DFT results

- B11 CuTi: DFT-PBEsol density 6.691 g/cm^3, mean NN distance 2.565 angstrom, unit-cell parameter a 3.077 angstrom, unit cell dimension c 5.842 angstrom, minimum nearest-neighbour distance for Cu 2.524 angstrom [experimental value: a = 3.11 Å (CuTi type (B11), Ti-rich side); CuTi (amorphous): density 6.25 g/cm³]
- rhombohedral GaInAsSb (No. 160), with the lattice vectors of InGaPSb: PW91 lowest Γ-point phonon frequency excluding acoustic modes (imaginary reported as negative) 41.63 1/cm
- orthorhombic MoTiW₂Se₈ (No. 25): PBE+D3(BJ) near-Fermi-level density of states (DOS, window half-width ≈ 0.4 eV) 0.319 states/eV per atom
- tetragonal CsO2 (I4/mmm): SCAN near-Fermi-level density of states (DOS, window half-width ≈ 0.2 eV) 2.290 states/eV per atom, avg. Fermi velocity vF 0.940 10⁵ m/s
- cubic Cd₃Au (No. 221), (001) biaxial strain, ε = +1.6%: DFT (LDA) calculated E_gap 0.00 eV
- rhombohedral SnCd₂Ag₄Ca (No. 166): PET-OMAD-S (machine-learned potential) (remark: without LO-TO splitting) highest-frequency Γ mode without LO–TO splitting 202 1/cm
- trigonal Sc₂Ge₂S₅ (No. 164): DFT (LDA) calculated E_gap 0.71 eV
- rhombohedral W₃Nb (No. 166): DFT-PBEsol calculated E_gap 0.00 eV